Simulation summary

1. non-crystalline HfO2 with 6.7 surface OH groups per square nanometer, reaction C6H15OSi* + H2O → C6H16OSi + OH* at a full inhibitor layer of butyl(dimethylamino)dimethylsilane (bound by SiMe2(nBu)(NMe2) + H* → SiC6H15* + C2H7N; 2.5 per nm²), cell footprint 1.19 nm²: r2SCAN+rVV10 (remark: crowded by its periodic images; one patch of a glass that a learned potential made) d_TS(H–O) of the bond formed in the reaction 1.09 Å, d_TS(O–Hf) of the bond formed in the reaction 2.27 Å, O–H separation at the saddle point for the bond that breaks 1.37 Å, O–Hf separation at the saddle point for the bond that breaks 2.20 Å, lower bound on the imaginary frequency of the transition state 234 cm-1, ΔE_ZPE of the transition state with respect to the isolated reactants 0.02 eV
2. bare TiN(100), reaction WOCl4 → WOCl3* + Cl* at a full inhibitor layer of butanethiol (bound by BuSH → C4H9S* + ½ H2; 5.6 per nm²), less one molecule per cell,, 1.78 nm² cell: optB88-vdW//r2SCAN+rVV10 (remark: not checked against measurements; a product has no bond to the surface, and might desorb; other bonds change too; the inhibitors move aside, over an unknown barrier; the reference layer relaxed to a lower form) E(adsorbed products) − E(separated reactants) -0.66 eV